Computed values

Q: What does r²SCAN+rVV10 give for the reaction P=O + HCl → P(Cl)-OH of one molecule with one P=O bond in phosphosilicate glass with one P to eight Si (modelled as Si32P4O74) (at one 1.45 Å bond picked as typical, with the attacked P bonded to O at 1.45, O at 1.55, O at 1.55 and O at 1.59 Å, and the double bond's O to 1 P, before the molecule comes) (remark: the glass is a bond-switching model)?
A: The attacked-P Bader charge is 3.78 e and the q_Bader(double-bond O) is -1.48 e.

Q: What does r²SCAN+rVV10 give for the reaction P=O + HCl → P(Cl)-OH of one molecule with one P=O bond in BPSG dielectric containing three boron and two phosphorus atoms per 14 silicon atoms (represented by Si28B6P4O75) (at one 1.45 Å bond picked as typical, with the attacked P bonded to O at 1.45, O at 1.57, O at 1.57 and O at 1.58 Å, and the double bond's O to 1 P, with the molecule beside it, before it reacts) (remark: the glass is a bond-switching model)?
A: The attacked-P Bader charge is 3.78 e, the q_Bader(double-bond O) is -1.46 e, the atoms-in-molecules (AIM) net charge of the molecule's chlorine is -0.43 e and the Bader charge on the transferred H atom is 0.40 e.